Relaxed structures from a DFT study of As on In's site at the P core of the 30° Shockley partial in InP (F-43m)

They can include metastable forms and reference structures, such as a clean host or a free molecule. Learned potentials proposed many of the starting structures, and made any amorphous part.

The defect in the dipole's cell (AsIn287P288, charge +2), relaxed in r2SCAN:
576
Lattice="22.3452 -20.4671 0.9988 21.172 20.4671 -0.9253 0 0 16.707" pbc="T T T"
P 13.01 9.781 -0.397
In 29.915 10.639 -0.353
P 27.516 9.789 -0.255
In 15.436 10.627 -0.277
P 15.47 13.195 -0.26
P 17.896 6.386 -0.222
P 25.143 6.376 -0.188
In 20.314 7.227 -0.185
In 27.541 7.236 -0.243
P 20.291 9.783 -0.206
In 22.704 10.632 -0.201
P 22.717 13.189 -0.166
In 17.898 14.037 -0.179
In 25.125 14.043 -0.202
P 22.806 2.966 -0.098
In 17.965 3.834 -0.147
In 25.205 3.822 -0.116
P 17.969 16.598 -0.093
P 25.145 16.598 -0.107
In 20.397 17.469 -0.065
In 15.845 0.442 0.042
In 22.94 0.413 0.034
In 13.471 -3.003 0.208
P 13.491 -0.455 0.172
P 11.029 -3.886 0.34
In 27.98 -3.001 0.262
P 30.528 -7.242 0.403
In 11.124 -6.472 0.364
P 32.98 -3.768 0.407
In 32.949 -6.356 0.502
P 8.734 -7.283 0.626
In 6.35 -2.966 0.803
In 35.423 -2.94 0.839
P 6.378 -0.413 0.956
In 4.039 0.478 1.019
P 42.938 -0.438 1.087
In 40.544 0.426 1.138
P 35.589 -0.392 1.218
P 4.399 3.01 1.254
In 6.851 3.839 1.323
P 6.919 6.394 1.429
In 35.925 3.9 1.503
P 35.975 6.443 1.538
In 9.36 7.197 1.627
P 11.893 2.935 1.743
P 33.521 3.127 1.695
In 31.14 7.31 1.714
P 31.133 9.851 1.727
In 11.798 10.656 1.674
P 14.248 6.386 1.774
P 28.762 6.397 1.836
P 16.658 9.788 1.821
In 26.312 10.63 1.845
P 9.94 -0.556 1.872
In 14.306 3.83 1.859
In 28.809 3.841 1.921
P 21.525 6.375 1.911
In 16.672 7.228 1.856
In 23.933 7.224 1.903
P 23.906 9.78 1.886
In 19.079 10.631 1.88
P 19.1 13.19 1.911
P 26.304 13.185 1.881
In 21.517 14.044 1.93
P 31.258 -0.462 2.033
P 19.181 2.972 1.963
P 26.422 2.969 1.976
In 21.592 3.82 1.982
P 21.569 16.602 2.023
In 23.978 17.474 2.007
P 24.165 -0.446 2.13
In 19.346 0.422 2.14
In 26.554 0.417 2.114
In 21.938 -16.618 2.239
P 16.942 -0.426 2.187
In 12.261 0.438 2.213
P 19.526 -17.486 2.276
P 22.007 -14.062 2.324
In 24.424 -13.211 2.339
P 19.583 -7.237 2.339
In 21.993 -6.394 2.333
P 14.635 -3.835 2.332
P 21.921 -3.839 2.258
In 17.053 -2.981 2.261
In 24.331 -2.997 2.279
In 33.498 0.662 2.33
In 17.209 -13.184 2.38
P 24.445 -10.653 2.367
P 17.206 -10.635 2.401
In 19.615 -9.79 2.361
In 26.866 -9.814 2.42
P 26.855 -7.254 2.388
In 14.741 -6.39 2.405
P 29.228 -3.851 2.374
In 31.641 -2.972 2.42
In 12.36 -9.753 2.513
P 12.318 -7.187 2.504
In 29.275 -6.413 2.471
In 9.921 -3.051 2.521
P 31.729 -10.693 2.57
P 34.168 -7.231 2.613
In 7.528 -6.432 2.727
In 36.602 -6.411 2.82
P 7.543 -3.881 2.825
P 36.666 -3.845 2.902
In 7.763 0.465 2.933
In 39.116 -3.015 3.004
P 2.953 -0.435 3.121
P 39.362 -0.463 3.214
In 0.569 0.438 3.153
In 36.978 0.378 3.29
P 8.114 2.965 3.412
P 37.103 2.955 3.54
In 34.772 7.299 3.629
P 10.582 6.31 3.741
In 10.585 3.727 3.77
In 32.378 3.996 3.815
P 32.35 6.52 3.793
In 13.001 7.207 3.845
P 13.009 9.781 3.781
In 29.922 10.664 3.831
In 27.551 7.241 3.929
P 27.525 9.794 3.923
In 15.436 10.627 3.901
P 15.465 13.192 3.917
P 15.53 2.971 3.982
P 30.041 2.97 3.984
In 17.954 3.819 4.036
P 17.889 6.376 3.957
P 25.151 6.378 3.989
In 20.307 7.223 3.993
P 20.287 9.781 3.971
In 22.701 10.632 3.977
P 22.713 13.192 4.013
In 17.891 14.033 4.003
In 25.121 14.051 3.985
P 22.815 2.968 4.079
In 25.212 3.824 4.058
P 17.954 16.593 4.097
P 25.171 16.612 4.076
In 20.376 17.46 4.124
P 27.742 -0.455 4.229
P 20.582 -0.437 4.219
In 22.975 0.417 4.214
In 30.124 0.395 4.165
P 23.124 -17.473 4.327
In 25.545 -16.606 4.347
P 18.293 -3.836 4.342
In 20.701 -2.99 4.334
In 15.684 0.428 4.255
In 18.324 -16.622 4.373
P 25.627 -14.051 4.435
In 20.806 -13.205 4.417
P 20.818 -10.648 4.446
P 23.21 -7.243 4.428
In 18.373 -6.389 4.423
P 25.562 -3.85 4.383
In 13.48 -2.982 4.449
In 27.976 -3.002 4.434
P 13.254 -0.431 4.407
P 18.396 -14.065 4.45
In 28.053 -13.209 4.51
P 28.091 -10.647 4.522
In 16.002 -9.788 4.494
In 23.232 -9.8 4.451
P 15.967 -7.238 4.474
In 25.627 -6.407 4.464
P 13.593 -10.626 4.561
In 30.52 -9.808 4.638
P 30.535 -7.231 4.576
In 11.117 -6.363 4.628
P 32.993 -3.738 4.557
In 32.953 -6.33 4.669
P 11.069 -3.78 4.666
P 8.735 -7.254 4.797
In 6.408 -3.001 4.952
In 35.464 -2.986 5
P 6.679 -0.441 5.079
In 33.602 0.655 5.138
In 4.25 0.437 5.173
P 42.886 -0.447 5.29
In 40.509 0.431 5.339
P 35.847 -0.476 5.43
P 4.43 2.99 5.422
In 6.868 3.832 5.493
In 35.964 3.91 5.635
P 6.927 6.391 5.6
P 35.988 6.449 5.693
In 9.363 7.202 5.8
In 11.797 10.662 5.848
P 11.839 2.882 5.941
P 33.581 3.104 5.866
In 31.137 7.303 5.897
P 31.134 9.84 5.906
In 14.272 3.79 6.044
In 28.812 3.836 6.046
P 14.23 6.355 5.954
P 28.76 6.39 6.011
In 16.656 7.213 6.032
P 16.651 9.776 5.999
In 26.309 10.625 6.019
P 19.19 2.976 6.138
P 21.526 6.377 6.086
In 23.934 7.223 6.075
P 23.903 9.777 6.062
In 19.072 10.623 6.057
P 19.096 13.184 6.09
P 26.302 13.176 6.06
In 21.512 14.041 6.109
P 31.498 -0.378 6.245
P 26.424 2.968 6.152
In 21.598 3.823 6.155
P 21.571 16.6 6.2
In 23.98 17.477 6.181
P 16.983 -0.437 6.298
P 24.167 -0.443 6.327
In 19.372 0.427 6.285
In 26.557 0.417 6.306
In 21.928 -16.61 6.42
P 21.922 -3.835 6.436
In 17.111 -2.99 6.437
P 19.516 -17.48 6.451
P 22.003 -14.054 6.503
In 17.221 -13.18 6.546
In 24.418 -13.195 6.52
P 24.447 -10.638 6.545
In 19.618 -9.786 6.535
P 19.585 -7.232 6.514
In 21.996 -6.39 6.51
P 14.723 -3.86 6.495
P 29.261 -3.823 6.54
In 24.334 -2.996 6.454
P 17.21 -10.631 6.574
In 26.87 -9.799 6.601
P 12.372 -7.29 6.638
P 26.867 -7.237 6.565
In 14.765 -6.412 6.57
In 29.29 -6.391 6.641
In 31.676 -2.92 6.575
In 12.105 0.4 6.59
P 31.73 -10.689 6.745
In 12.382 -9.83 6.662
P 34.167 -7.226 6.783
In 7.532 -6.453 6.913
In 9.92 -3.097 6.882
In 36.606 -6.428 7.006
P 7.527 -3.908 7.022
P 36.671 -3.864 7.094
In 39.113 -3.011 7.197
P 2.982 -0.428 7.228
In 0.591 0.438 7.293
In 7.673 0.448 7.284
P 39.358 -0.457 7.441
In 37.002 0.464 7.492
P 8.086 2.967 7.598
P 9.929 -0.636 7.75
P 37.12 3.011 7.715
In 34.781 7.275 7.792
In 32.357 3.936 7.93
P 10.576 6.317 7.918
In 10.56 3.736 7.96
P 32.365 6.469 7.962
In 12.997 7.207 8.02
P 13.009 9.783 7.955
In 29.914 10.638 8.012
P 17.893 6.386 8.132
In 27.541 7.228 8.101
P 20.286 9.781 8.149
P 27.516 9.778 8.098
In 15.438 10.622 8.082
P 15.472 13.189 8.103
P 15.553 2.97 8.152
P 30.013 3.002 8.156
In 17.963 3.834 8.207
In 25.206 3.822 8.229
P 25.142 6.375 8.167
In 20.31 7.226 8.168
In 22.698 10.628 8.153
P 22.705 13.184 8.192
In 17.899 14.035 8.184
In 25.111 14.035 8.159
In 30.189 0.458 8.273
P 22.808 2.968 8.257
P 17.975 16.598 8.28
P 25.142 16.589 8.254
In 20.407 17.465 8.314
P 20.546 -0.43 8.409
P 27.816 -0.443 8.392
In 15.857 0.436 8.399
In 22.947 0.416 8.397
P 23.13 -17.473 8.497
In 25.555 -16.61 8.509
P 18.313 -3.833 8.536
In 20.713 -2.982 8.517
P 13.524 -0.49 8.511
In 18.356 -16.604 8.557
P 25.629 -14.053 8.603
P 18.4 -14.049 8.63
In 20.81 -13.194 8.598
P 20.82 -10.638 8.625
In 23.235 -9.792 8.631
P 23.216 -7.234 8.606
In 18.377 -6.388 8.603
In 25.634 -6.396 8.64
P 25.578 -3.837 8.559
In 13.561 -3.049 8.611
In 27.998 -2.997 8.599
In 28.058 -13.219 8.683
P 13.597 -10.655 8.741
P 28.09 -10.653 8.699
In 16 -9.795 8.67
P 15.975 -7.245 8.655
P 32.97 -3.757 8.73
In 30.518 -9.813 8.815
P 30.529 -7.235 8.752
In 11.19 -6.587 8.779
In 32.949 -6.352 8.845
P 11.246 -4.077 8.762
P 8.748 -7.291 8.973
In 6.362 -3.01 9.128
In 35.422 -3.023 9.163
P 6.395 -0.449 9.28
In 4.064 0.469 9.374
P 35.723 -0.457 9.533
P 42.949 -0.441 9.476
In 40.561 0.43 9.528
P 4.405 3.004 9.605
In 6.86 3.828 9.678
In 35.993 3.932 9.818
P 6.921 6.385 9.786
In 33.555 0.673 9.933
P 35.98 6.461 9.883
P 9.985 -0.698 9.994
P 33.571 3.154 10.045
In 9.361 7.194 9.982
In 11.797 10.653 10.026
P 11.887 2.901 10.085
P 14.244 6.372 10.126
In 31.144 7.278 10.062
P 31.139 9.815 10.081
In 14.294 3.812 10.208
In 28.791 3.85 10.232
P 28.757 6.397 10.189
In 16.667 7.221 10.212
P 16.658 9.782 10.181
P 23.905 9.78 10.239
In 19.079 10.628 10.237
In 26.31 10.629 10.193
P 26.315 13.182 10.229
P 19.177 2.974 10.317
P 26.416 2.967 10.325
In 21.586 3.823 10.332
P 21.52 6.376 10.264
In 23.928 7.226 10.252
P 19.105 13.189 10.272
In 21.522 14.044 10.293
P 31.391 -0.436 10.45
P 21.602 16.602 10.394
In 24.026 17.466 10.386
P 16.941 -0.433 10.55
P 24.189 -0.441 10.485
In 12.232 0.384 10.517
In 19.339 0.425 10.498
In 26.583 0.418 10.459
P 19.532 -17.478 10.636
In 21.946 -16.612 10.6
P 21.932 -3.833 10.617
In 17.118 -2.985 10.627
In 24.343 -2.994 10.632
P 22.006 -14.055 10.681
In 17.22 -13.174 10.728
In 24.425 -13.204 10.697
P 24.447 -10.645 10.723
In 19.616 -9.783 10.715
P 19.586 -7.231 10.696
P 26.862 -7.24 10.743
In 21.997 -6.388 10.688
P 14.743 -3.867 10.706
P 29.251 -3.83 10.723
P 17.206 -10.628 10.757
In 26.868 -9.803 10.777
In 14.771 -6.418 10.752
In 29.286 -6.401 10.822
In 10.041 -3.191 10.803
In 31.681 -2.996 10.78
P 31.728 -10.695 10.924
In 12.397 -9.877 10.861
P 12.405 -7.354 10.854
P 34.165 -7.232 10.962
In 7.544 -6.436 11.073
P 7.6 -3.89 11.146
In 36.6 -6.421 11.18
In 7.862 0.405 11.192
P 36.653 -3.847 11.264
In 39.102 -3.015 11.363
P 2.985 -0.44 11.486
In 0.597 0.435 11.525
P 39.298 -0.451 11.582
In 36.943 0.479 11.652
P 8.136 2.917 11.745
P 37.107 3.018 11.903
In 34.784 7.272 12
In 10.59 3.711 12.111
P 10.586 6.297 12.092
P 32.364 6.47 12.143
P 13.009 9.776 12.134
In 32.324 3.945 12.154
In 13.002 7.199 12.196
In 29.922 10.656 12.176
P 15.512 2.948 12.333
P 29.989 3.003 12.338
P 17.884 6.366 12.312
P 25.145 6.382 12.34
In 20.303 7.22 12.348
In 27.541 7.245 12.279
P 20.293 9.78 12.326
P 27.524 9.795 12.272
In 15.434 10.627 12.259
In 22.707 10.637 12.332
P 15.462 13.197 12.28
In 25.147 14.06 12.333
P 22.808 2.969 12.428
In 17.938 3.806 12.39
In 25.201 3.829 12.404
P 22.735 13.198 12.369
In 17.89 14.035 12.358
P 25.269 16.622 12.446
In 30.14 0.469 12.513
P 17.953 16.598 12.45
In 20.381 17.459 12.476
P 27.784 -0.453 12.575
P 20.577 -0.439 12.571
In 15.626 0.397 12.6
In 22.967 0.419 12.556
P 23.134 -17.475 12.686
In 18.355 -16.602 12.734
In 25.558 -16.613 12.702
P 18.312 -3.839 12.725
P 25.573 -3.841 12.74
In 13.435 -3.071 12.748
In 20.713 -2.991 12.7
P 13.192 -0.494 12.737
P 25.628 -14.057 12.789
P 18.393 -14.049 12.81
In 20.807 -13.196 12.774
P 20.816 -10.64 12.803
In 23.231 -9.794 12.806
P 15.971 -7.246 12.846
P 23.212 -7.236 12.785
In 18.374 -6.392 12.787
In 25.63 -6.401 12.82
In 27.992 -3.006 12.789
In 28.055 -13.216 12.864
P 28.088 -10.652 12.876
In 16 -9.794 12.857
P 30.526 -7.237 12.932
In 11.178 -6.429 12.888
P 32.972 -3.77 12.93
P 13.6 -10.661 12.953
In 30.516 -9.815 12.991
In 32.949 -6.366 13.029
P 11.095 -3.928 12.955
P 8.768 -7.268 13.131
In 6.536 -2.994 13.304
In 35.422 -3.012 13.353
P 6.777 -0.433 13.409
In 4.318 0.422 13.516
P 42.865 -0.445 13.64
P 35.693 -0.443 13.719
In 40.482 0.435 13.698
P 4.451 2.979 13.773
In 6.891 3.808 13.83
P 6.935 6.372 13.946
In 35.984 3.929 14.026
P 35.977 6.461 14.084
In 9.367 7.195 14.148
In 33.534 0.677 14.244
P 33.558 3.16 14.243
In 31.138 7.294 14.242
In 11.798 10.654 14.202
P 11.817 2.845 14.296
P 14.224 6.338 14.307
P 31.134 9.833 14.251
In 14.257 3.767 14.397
In 28.774 3.86 14.429
P 21.531 6.38 14.439
P 28.753 6.406 14.363
In 16.651 7.204 14.386
In 23.939 7.235 14.43
P 16.651 9.769 14.352
P 23.921 9.793 14.416
In 19.073 10.621 14.41
In 26.328 10.654 14.369
P 19.103 13.184 14.44
P 26.351 13.218 14.409
P 19.186 2.974 14.489
P 26.402 2.968 14.498
In 21.596 3.825 14.508
In 21.52 14.043 14.458
P 21.591 16.603 14.543
In 24.005 17.481 14.514
P 16.954 -0.439 14.644
P 31.362 -0.449 14.635
In 19.351 0.424 14.631
In 26.538 0.417 14.638
P 24.154 -0.448 14.662
P 19.515 -17.479 14.815
In 21.933 -16.612 14.776
P 14.685 -3.853 14.848
P 21.922 -3.839 14.802
In 17.08 -2.991 14.796
In 24.333 -2.999 14.813
P 22 -14.056 14.857
In 17.217 -13.176 14.914
In 24.417 -13.199 14.871
P 17.203 -10.629 14.943
P 24.444 -10.642 14.898
In 19.614 -9.787 14.896
P 19.581 -7.234 14.88
P 26.86 -7.243 14.92
In 14.753 -6.403 14.933
In 21.992 -6.393 14.869
P 29.245 -3.835 14.908
In 12.063 0.353 14.939
In 12.377 -9.814 15.037
In 26.867 -9.805 14.954
P 12.356 -7.272 14.997
In 29.283 -6.406 15.004
In 31.675 -3.007 14.981
P 31.73 -10.695 15.097
P 34.165 -7.234 15.144
In 7.601 -6.427 15.246
As 9.849 -2.841 15.304
In 36.596 -6.406 15.361
P 7.663 -3.839 15.453
P 36.641 -3.834 15.456
In 39.093 -3.009 15.542
P 3.003 -0.424 15.558
In 0.605 0.436 15.626
In 7.678 0.451 15.666
P 39.272 -0.448 15.771
In 36.9 0.46 15.895
P 8.091 2.969 15.958
P 37.097 3.006 16.097
In 34.764 7.304 16.189
In 10.563 3.739 16.314
P 10.577 6.317 16.271
P 32.35 6.488 16.318
P 9.875 -0.651 16.368
In 32.319 3.956 16.363
In 12.999 7.206 16.372
P 15.55 2.975 16.508
P 29.98 3.003 16.507
P 27.738 -0.454 16.731
In 30.094 0.462 16.68
P 23.139 -17.476 16.848
P 20.536 -0.433 16.751
In 18.338 -16.61 16.918
In 25.563 -16.614 16.854
P 18.283 -3.832 16.897
P 25.566 -3.848 16.915
In 20.691 -2.985 16.875
P 18.394 -14.056 16.989
P 25.631 -14.058 16.951
In 20.805 -13.202 16.953
In 28.061 -13.227 17.025
P 28.091 -10.661 17.048
P 20.818 -10.647 16.979
In 15.991 -9.784 17.036
In 23.232 -9.8 16.985
P 15.955 -7.233 17.024
P 23.211 -7.244 16.961
In 18.363 -6.386 16.964
In 25.627 -6.405 16.997
P 13.578 -10.615 17.13
In 30.518 -9.819 17.166
